First-principles data

## Ge2SiSe4Br4 [P222_1, No. 17], bromine-site sulfur (S_Br)
the study of a defect (r2SCAN+rVV10, against HSE06's band edges, with one trapped carrier's self-interaction removed) results
formation energy of the defect with the Fermi level at mid-gap, under growth conditions that favour it: 1.07 eV

## Ca2MgWO6 [P2_1/c, No. 14], nickel in an interstitial position (Ni_i)
the study of a defect (r2SCAN, against HSE06's band edges) results
formation energy of the defect with the Fermi level at mid-gap, under growth conditions that favour it: 2.02 eV
E_f(Ni_i) at EF = E_VBM + Eg/2 with μ_Ni at its elemental value: 2.02 eV

## LiInO2 [I41/amd], interstitial H
the study of a defect (r2SCAN, against HSE06's band edges) results
formation energy of the defect with the Fermi level at mid-gap, under growth conditions that favour it: 0.16 eV

## BeSiN2 [P-4m2], interstitial F
the study of a defect (r2SCAN, against HSE06's band edges) results
formation energy of the defect with the Fermi level at mid-gap, under growth conditions that favour it: 6.84 eV
E_f(F_i) at EF = E_VBM + Eg/2 with μ_F at its elemental value: 2.52 eV